Computed values

zinc-blende ZnS, Sn-for-S substitution
functional: HSE06
shortest Sn–S separation, defect charge +4: 2.59 Å
distance of the Sn atom from the lattice site, charge +4: 1.60 Å
shortest Sn–S separation, defect charge +3: 2.68 Å
distance of the Sn atom from the lattice site, charge +3: 1.19 Å
shortest Sn–Zn separation, defect charge +1: 2.68 Å
distance of the Sn atom from the lattice site, charge +1: 0.01 Å